Calculated properties

MS2 gives Al₃Se₂ (R-3m, No. 166) a formation enthalpy of -0.3 eV per atom.
r²SCAN predicts that PtPdSi2 (Pmc21) has a cell volume per atom of 15 Å³/atom.
HSE06 predicts that Sr₆TeS₄Se (C2/m, No. 12) (at 1.5 GPa) has a calculated Eg (direct) of 3.279 eV and a directional harmonic mean hole mass ⟨1/mh*⟩⁻¹ of 0.501 m0.
rev-vdW-DF2 gives W₃SeS (Cmcm, No. 63) a cell volume per atom of 17 Å³/atom.
HSE06 gives Nb₂V₂C₃N (R-3m, No. 166) a density of states within about 0.2 eV of the Fermi energy of 0.276 states/eV per atom, a polycrystalline shear modulus in the Voigt-Reuss-Hill approximation of 194.5 GPa, a VRH Young's modulus of 487.8 GPa, a C11 of 598.3 GPa, a C12 of 187.7 GPa and a C13 of 205.8 GPa.
r²SCAN predicts that LaMn12 (I4/mmm) (remark: doubtful) has a cell volume per atom of 16 Å³/atom.
PBEsol predicts that LaScAl₂O₆ (R32, No. 155) (remark: without LO-TO splitting) has a maximum zone-center phonon frequency (no LO-TO splitting) of 760 cm⁻¹.
HSE06 gives Ga₂STe₂ (Imm2, No. 44) (-0.75% biaxial strain in the (100) plane) a calculated Eg (direct) of 2.365 eV, a strain energy of 0.933 meV/atom and an average in-plane stress (tensile positive) of -0.543 GPa.
WC predicts that RbIrS₂ (P6₃/mmc, No. 194) has a calculated band-gap energy of 1.1 eV.
TM gives Ta₂Ir₅RuSi₄ (I4/mmm, No. 139) a density of states within about 0.4 eV of the Fermi energy of 0.447 states/eV per atom.
r²SCAN gives PdNi₂ (C2/m, No. 12) a density of states within about 0.2 eV of the Fermi energy of 1.215 states/eV per atom, a spin polarization near the Fermi level of -79.60 % and a maximum local spin moment of 0.840 μB.
HSE06 gives tetragonal CsPbBr₃ (-3% uniaxial strain along [001], other dimensions held) a calculated band-gap energy of 2.5 eV.